DFT results

Formula; Symmetry; System; Method; Remark; Result; measured
MnGeSe4; P2/m; sheet, 2 layers; r²SCAN+rVV10; -; "mean distance to the nearest neighbour 2.488 Å; height between the outermost atoms 9.069 Å; mean spacing of the layers 6.147 Å"; -
BGa3N2P2(11-20) slab; P3m1; film 5.0 angstroms in thickness; r²SCAN+SOC; -; ionization energy 5.6 eV; -
Cd3Mg2S4Te; R3m; -; PET-OMat-S (machine-learned potential); -; lowest optical phonon at the zone centre (negative if imaginary) 27.44 cm⁻¹; -
AlAu3Pd4(100) slab; I4/mmm; film 6.1 angstroms in thickness; PET-OMat-S (machine-learned potential); -; surface energy 1.2 J/m²; -
CuIn2PSe2; I-4m2; -; PBEsol; -; lowest optical phonon at the zone centre (negative if imaginary) 48.59 cm⁻¹; -
wurtzite AsGa; -; molybdenum atom occupying a gallium lattice site (Mo_{Ga}), 1/18 substitution; HSE06; -; "computed widest gap near the Fermi level 0.666 eV; net spin moment of the cell 1 μB; largest spin moment on one atom 0.822 μB"; undoped AsGa (phase not stated): band gap = 1.43 eV (near room temperature)
Ir5Pt(110) slab; P4/mmm; film 3.8 angstroms in thickness; r²SCAN; -; surface energy 2.9 J/m²; -
AlLaO8Ta2; Cm; neutral tantalum vacancy (V_{Ta}) (site 1 of 2), 24 atoms per supercell; HISS; -; "computed widest gap near the Fermi level 2.641 eV; computed gap between filled and empty levels 2.607 eV; net spin moment of the cell 1 μB; largest spin moment on one atom 0.778 μB"; -
N6TaZr5; Pm; -; r²SCAN; -; density of states within about 0.4 eV of the Fermi level 0.308 states/eV per atom; -
Li2AcBS4; I-42m; -; r²SCAN; -; "lattice constant a 6.360 Å; lattice constant c 7.507 Å"; -
AsP3; R3; -; HSE06; -; "computed widest gap near the Fermi level 1.780 eV; computed gap between filled and empty levels 1.780 eV"; -
GeLa2Pd6Sn; C2/m; -; PBEsol; -; "density of states within about 0.4 eV of the Fermi level 0.514 states/eV per atom; shear modulus (Hill average) 24.39 GPa; Young's modulus (Hill average) 65.82 GPa; highest zone-centre vibration of the computed cell 282.7 cm⁻¹; energy of mixing from LaPd3Ge and LaPd3Sn in the Imma structure 6.598 meV/atom; Poisson's ratio (Hill average) 0.349"; -
Lu2PdPtSi2; Pc; -; BEEF-vdW; doubtful: it includes the strain energy of another functional's geometry; formation energy -0.9 eV per atom; -
RbNiInCl6; P312; neutral Cl interstitial, 27-atom cell, from the pure elements; LDA; doubtful: it includes the strain energy of another functional's geometry; formation energy 0.2 eV; -
NbGe; -; (001) film, about 10 Å thick, with Mn for the outermost Nb; MS-PBEl; -; computed band gap 0.0 eV; -
CrNi3Pt; C2/m; -; PBEsol; without LO-TO splitting; highest zone-center phonon 277 cm⁻¹; -